First-principles data

Task: estimate the r²SCAN+U result for CoTi₂O₅ (cobalt dititanate) (space group Cmcm, no. 63).
Answer: bulk modulus 188 GPa

Q: What does r²SCAN+rVV10 give for lead lanthanum telluride (PbLa₅Te₄) (space group I4/m, no. 87)?
A: The bulk modulus is 58 GPa.

Task: estimate the r2SCAN meta-GGA result for scandium indium nitride (Sc₂InN) (space group P6₃/mmc, no. 194).
Answer: bulk modulus 108 GPa

Task: estimate the r²SCAN+U result for magnesium manganese tungsten oxide (Mg₂MnWO₆) (space group R3, no. 146).
Answer: bulk modulus 148 GPa

Task: estimate the r2SCAN meta-GGA result for intermetallic SrAu₅ (space group P6/mmm, no. 191).
Answer: bulk modulus 104 GPa

Q: What does r²SCAN+rVV10 give for intermetallic MgV₂Ru₃ (space group P3̄m1, no. 164)?
A: The bulk modulus is 235 GPa.

Q: What does r2SCAN meta-GGA give for B₂Ni₅O₁₀Zr (space group Pmc2₁, no. 26)?
A: The bulk modulus is 172 GPa.

Q: What does r2SCAN meta-GGA give for intermetallic Y₂Fe₂Ni₁₅ (space group R3̄m, no. 166)?
A: The bulk modulus is 170 GPa.